DFT (PBEsol) run on tetragonal GaWO₄F [P4/nmm] finished: electron band mass = 1.24 m_0
PET-OMat-S (machine-learned potential) run on rhombohedral ZnBiAsSe [R3m], cell parameters taken from ZnInAsSe (remark: without LO-TO splitting) finished: highest optical phonon frequency at Γ = 246 cm-1
DFT (PBEsol) run on ScTa2Ga4 [I4/mmm] finished: bulk modulus = 138 GPa
DFT-LDA run on L10 NiPt [P4/mmm] (remark: doubtful) finished: volume per atom = 12 Å³ per atom
DFT (PBEsol) run on monoclinic Cs₂Li₂PtO₄ [C2/m] (remark: doubtful) finished: reciprocal of the direction-averaged inverse hole effective mass = 2.451 m_0
DFT (PBEsol) run on tetragonal CuCd₂GaSe₄ [I4̄], (110) biaxial strain, ε = -3.6% finished: lowest optical-branch frequency at the BZ center (negative for an imaginary mode) = 39.37 cm-1
DFT (PBEsol) run on cubic Cs₂NaRhF₆ [Fm3̄m] finished: lowest optical-branch frequency at the BZ center (negative for an imaginary mode) = 72.43 cm-1, ε∞ (isotropic average) = 2.623, directionally averaged long-wavelength refractive index = 1.620, Δn (ne − no) = 0.000
HSE06 hybrid DFT run on Mn2PtGe [P4/mmm] finished: polycrystalline transverse sound velocity = 2.117 km s⁻¹, ΘD (elastic) = 282.1 K
SCAN+rVV10 run on trigonal CaSn₂Se₃ [P3̄m1] finished: electron band mass = 0.18 m_0
r2SCAN meta-GGA run on cubic Mg₆In₂N [Fm3̄m] finished: electron-phonon mass enhancement parameter λ = 0.413, electronic mean free path at room temperature = 9.568 nm
HSE06 hybrid DFT run on trigonal CoPtW₂P₄ [P3̄m1], cell parameters taken from CoNiW₂P₄ finished: average DOS within approximately ±0.2 eV of the Fermi level = 0.208 states/eV per atom
DFT (PBEsol) run on orthorhombic HfZrPt₂Ga₄ [Amm2], external pressure of 8 GPa (remark: without LO-TO splitting) finished: highest optical phonon frequency at Γ = 273 cm-1